{"compound": "Cl6 Co1 Rh1", "space_group": "R-3, No. 148", "method": "DFT-LDA", "density of states within about 0.2 eV of the Fermi level [states/eV per atom]": 1.042, "spin polarisation near the Fermi level [%]": -43.98, "largest spin moment on one atom [μB]": 2.328}
{"compound": "Au1 Cs2 P1", "space_group": "Cmcm, No. 63", "method": "SevenNet-0 (machine-learned potential)", "remark": "doubtful: it relaxed to a cell whose proportions differ from the given one's by over 8%", "lowest optical phonon at the zone centre (negative if imaginary) [cm⁻¹]": 32.69}
{"compound": "Sc6Zn5Si", "space_group": "Cmmm", "method": "PET-MAD-S 1.6 (machine-learned potential)", "remark": "without LO-TO splitting", "highest zone-center phonon frequency [cm-1]": 294}
{"compound": "Co3 Cr1 La2 P4", "space_group": "P-4m2, No. 115", "method": "optB88-vdW", "remark": "doubtful", "density of states within about 0.2 eV of the Fermi level [states/eV per atom]": 0.470}
{"compound": "Pt1 Se3 Te1 V1", "space_group": "Cm, No. 8", "system": "+1% (100) biaxial strain", "method": "rev-vdW-DF2", "calculated band gap [eV]": 0.00}
{"compound": "Hg3 Se1 Te2", "space_group": "Cc, No. 9", "method": "r²SCAN", "volume [Å³/atom]": 33.5}
{"compound": "Fe2 Ni3 Pd1 Re4", "space_group": "P4mm, No. 99", "method": "DFT-LDA", "net magnetic moment [μB/atom]": 0.39}
{"compound": "InF3", "space_group": "R-3c", "system": "on the lattice of IrF3", "method": "GGA-PBEsol", "mean electron effective mass [m_e]": 0.46}
{"compound": "In2 Ir2 Nb3 Pd1 Zn1", "space_group": "Amm2, No. 38", "method": "DFT-LDA", "density of states within about 0.2 eV of the Fermi level [states/eV per atom]": 0.470}
{"compound": "O6 Th1 Ti1 Zr1", "space_group": "Cm, No. 8", "system": "+1.6% [100] uniaxial strain", "method": "r2SCAN+rVV10", "hole mass (harmonic mean over directions) [m_e]": 1.520, "energy relative to the unstrained cell [meV/atom]": 1.737, "uniaxial stress, positive in tension [GPa]": 2.558}
{"compound": "Hg3 Mg1 Se2 Te2", "space_group": "Cmm2, No. 35", "method": "PET-MAD-S 1.6 (machine-learned potential)", "volume [Å³/atom]": 31.9}
{"compound": "Ag1 O7 Sc1 V2", "space_group": "C2, No. 5", "method": "MN12-SX", "calculated band gap [eV]": 3.54}
{"compound": "As1 Ga8 P3 Sb4", "space_group": "C2, No. 5", "method": "GGA-PBEsol", "volume [Å³/atom]": 24.3}
{"compound": "HfZrIrCo", "space_group": "F-43m", "method": "GGA-PBEsol", "remark": "not the ground state", "lowest optical phonon at the zone centre (negative if imaginary) [cm⁻¹]": 104.3}
{"compound": "CH3F2NOS", "space_group": "P-1, No. 2", "system": "-2% (100) biaxial strain", "method": "HISS", "calculated smallest direct gap [eV]": 8.020}
{"compound": "Lu5 O1 Se4", "space_group": "I4/mmm, No. 139", "method": "SOGGA11", "density of states within about 0.2 eV of the Fermi level [states/eV per atom]": 0.465}
{"compound": "Al1 Ge1 Te3", "space_group": "P-31m, No. 162", "method": "N12-SX", "calculated smallest direct gap [eV]": 1.854}
{"compound": "C7 Si4 Ti3", "space_group": "R3m, No. 160", "system": "under 4.5 GPa pressure", "method": "r²SCAN", "lattice constant a [Å]": 3.142, "lattice constant c [Å]": 55.28, "density [g/cm³]": 3.585, "mean distance to the nearest neighbour [Å]": 1.914, "shortest distance from Si to its first shell of neighbours [Å]": 1.870, "longest distance from Si to its first shell of neighbours [Å]": 1.913}
{"compound": "Cu3 Pt1", "space_group": "P4/nmm, No. 129", "method": "r²SCAN", "volume [Å³/atom]": 12.5}
{"compound": "Cu7 Ni2 Sn3", "space_group": "P3m1, No. 156", "system": "under 10 GPa pressure", "method": "MACE-MPA-0 (machine-learned potential)", "volume [Å³/atom]": 13.1}
{"compound": "ordered Ga0.5In0.5As", "space_group": "Pmc21, No. 26", "method": "SevenNet-l3i5 (machine-learned potential)", "formation energy [eV/atom]": -0.28}
{"compound": "O3 P1 Sr1", "space_group": "I4/mmm, No. 139", "method": "GGA-PBEsol", "extinction coefficient at 193 nm": 0.304}
{"compound": "Cr1 Mo4 Sc1", "space_group": "C2/m, No. 12", "method": "PET-OMat-S (machine-learned potential)", "bulk modulus [GPa]": 183}
{"compound": "Pu1 Tl3", "space_group": "Pm-3m, No. 221", "system": "+1.5% (111) biaxial strain", "method": "HSE", "volume [Å³/atom]": 27.8}